| crystal | symmetry | theory | result |
|---|---|---|---|
| Zr2AsTe2 | R-3m | r²SCAN+rVV10 | electrons per atom (filled shells, Te 5s) 1.8; band centre from the Fermi level (filled shells, Te 5s) -11.08 eV; electrons per atom (filled shells, Te 5p) 4.3; band centre from the Fermi level (filled shells, Te 5p) -2.65 eV |
| Fr2PCl7 | Fm-3m, cubic | r²SCAN+rVV10 | energy of formation -1.40 eV per atom |